DFT results

HSE06 predicts that V_{As}-V_{Al} in B3 aluminum arsenide (most favourable atomic arrangement for each defect charge) (remark: not checked against measurements) has a variation in defect formation energy with Fermi level at the top of the valence band, charge state -2, isotropic volume change of -1.5% of -214 meV, a variation in defect formation energy with Fermi level at the top of the valence band, charge state -2, isotropic volume change of +1.5% of 176 meV, a strain-induced change in formation energy of the defect in charge state -2 with the Fermi level at the valence band maximum, most favourable orientation, (001) biaxial strain of +2% of -66 meV and a ΔE_form (+1% strain, uniaxial stress ∥ [110], q = -2, E_F at VBM, most stable orientation) of -22 meV.

HSE06 gives V_{Zr} in monoclinic zirconium dioxide (space group P2_1/c, no. 14) (most favourable atomic arrangement for each defect charge) (remark: not checked against measurements) a variation in defect formation energy with Fermi level at the top of the valence band, charge state -4, isotropic volume change of -1.5% of 166 meV, a variation in defect formation energy with Fermi level at the top of the valence band, charge state -4, isotropic volume change of +1.5% of -138 meV, a change in defect formation energy at -2% biaxial strain in the (001) plane for charge state -4, with the Fermi level at the VBM of 680 meV, a change in defect formation energy at +2% biaxial strain in the (001) plane for charge state -4, with the Fermi level at the VBM of -605 meV, a ΔE_f (q = -4, E_F = E_VBM) at -1% strain under uniaxial stress along [100] of 178 meV and a ΔE_f (q = -4, E_F = E_VBM) at +1% strain under uniaxial stress along [100] of -189 meV.

PBEsol gives In on Ta's site in rock-salt TaC (space group Fm-3m) (remark: not checked against measurements) a formation energy relative to the unstrained crystal at -1.5% hydrostatic volume strain of 130 meV, a formation energy relative to the unstrained crystal at +1.5% hydrostatic volume strain of -131 meV, a formation energy shift under -2% in-plane biaxial strain on (001) of 269 meV, a formation energy shift under +2% in-plane biaxial strain on (001) of -311 meV, a change in defect formation energy at -1% strain under uniaxial stress along [100] of 60 meV and a change in defect formation energy at +1% strain under uniaxial stress along [100] of -67 meV.

HSE06 gives Ni_{Si} in sinoite (disilicon dinitride oxide) (most favourable atomic arrangement for each defect charge) (remark: the supercell may bias an open shell's anisotropy; not checked against measurements) a variation in defect formation energy with Fermi level at the top of the valence band, charge state -2, isotropic volume change of -1.5% of 186 meV, a variation in defect formation energy with Fermi level at the top of the valence band, charge state -2, isotropic volume change of +1.5% of -188 meV, a change in defect formation energy at -2% biaxial strain in the (001) plane for charge state -2, with the Fermi level at the VBM of 448 meV, a change in defect formation energy at +2% biaxial strain in the (001) plane for charge state -2, with the Fermi level at the VBM of -490 meV, a ΔE_f (q = -2, E_F = E_VBM) at -1% strain under uniaxial stress along [100] of 121 meV and a ΔE_f (q = -2, E_F = E_VBM) at +1% strain under uniaxial stress along [100] of -139 meV.

HSE06 predicts that S_{O} in monoclinic hafnia (space group P2_1/c, no. 14) (most favourable atomic arrangement for each defect charge) (remark: the supercell may bias an open shell's anisotropy; not checked against measurements) has a variation in defect formation energy with Fermi level at the top of the valence band, charge state -1, isotropic volume change of -1.5% of 133 meV, a variation in defect formation energy with Fermi level at the top of the valence band, charge state -1, isotropic volume change of +1.5% of -144 meV, a change in defect formation energy at -2% biaxial strain in the (001) plane for charge state -1, with the Fermi level at the VBM of 681 meV, a change in defect formation energy at +2% biaxial strain in the (001) plane for charge state -1, with the Fermi level at the VBM of -598 meV, a ΔE_f (q = -1, E_F = E_VBM) at -1% strain under uniaxial stress along [100] of 69 meV and a ΔE_f (q = -1, E_F = E_VBM) at +1% strain under uniaxial stress along [100] of -76 meV.

PBEsol gives Zr_{Ta} in bcc tantalum metal (remark: this method missed its lab check) a formation energy relative to the unstrained crystal at -1.5% hydrostatic volume strain of 67 meV, a formation energy relative to the unstrained crystal at +1.5% hydrostatic volume strain of -68 meV, a formation energy shift under -2% in-plane biaxial strain on (110) of 79 meV, a formation energy shift under +2% in-plane biaxial strain on (110) of -93 meV, a change in defect formation energy at -1% strain under uniaxial stress along [100] of 12 meV and a change in defect formation energy at +1% strain under uniaxial stress along [100] of -12 meV.

PBEsol gives Ag on Ti's site in rock-salt TiC (space group Fm-3m) (remark: not checked against measurements) a formation energy relative to the unstrained crystal at -1.5% hydrostatic volume strain of 79 meV, a formation energy relative to the unstrained crystal at +1.5% hydrostatic volume strain of -78 meV, a formation energy shift under -2% in-plane biaxial strain on (001) of 169 meV, a formation energy shift under +2% in-plane biaxial strain on (001) of -166 meV, a change in defect formation energy at -1% strain under uniaxial stress along [100] of 34 meV and a change in defect formation energy at +1% strain under uniaxial stress along [100] of -33 meV.

HSE06 predicts that Ti_{Si} in c-silicon (most favourable atomic arrangement for each defect charge) has a ΔE^f (q = 0, hydrostatic, ΔV/V_0 = -1.5%) of 86 meV, a ΔE^f (q = 0, hydrostatic, ΔV/V_0 = +1.5%) of -85 meV, a formation energy relative to the unstrained crystal at -2% biaxial strain in the (001) plane, most stable orientation, defect charge 0 of 106 meV, a formation energy relative to the unstrained crystal at +2% biaxial strain in the (001) plane, most stable orientation, defect charge 0 of -168 meV, a change in defect formation energy at -1% strain under uniaxial stress along [110] for charge state 0, most favorable orientation of 27 meV and a change in defect formation energy at +1% strain under uniaxial stress along [110] for charge state 0, most favorable orientation of -39 meV.